Calculated properties

[transition-state theory on rev-vdW-DF2//r2SCAN+rVV10] amorphous SiO2 with 4.1 OH per nm², reaction O-[C4H12NSi]* + HfCpCl3 → O-Hf(C5H5)Cl2* + [C4H12NSi]Cl (HfCpCl3 = trichloro(cyclopentadienyl)hafnium) at a full inhibitor layer of bis(dimethylamino)dimethylsilane (bound by SiMe2(NMe2)2 + H* → SiC4H12N* + C2H7N; 2.1 per nm²), less one molecule per cell,, 1.45 nm² cell, gas at 10 Pa (remark: not checked against measurements; one patch of a glass that a learned potential made; the reference layer relaxed to a lower form; the slab has a lower form; with estimated vibrations): log10(r_net / s⁻¹) per site at 150 °C, competing reactions neglected = -15.4, log10(r_net / s⁻¹) per site at 250 °C, competing reactions neglected = -12.7, log10(r_net / s⁻¹) per site at 350 °C, competing reactions neglected = -10.9
[r2SCAN+rVV10] amorphous InGaZnO4 film surface with an areal OH density of 6.9/nm², tetrakis(dimethylamido)hafnium adsorbed on a full inhibitor layer of aniline (bound by aniline + OH* → C6H6N* + H2O; 4.3 per nm²), lateral cell area: 1.16 nm² (remark: not checked against measurements; one patch of a glass that a learned potential made; the slab has a lower form): E_ads of the molecule (negative = bound) = -0.85 eV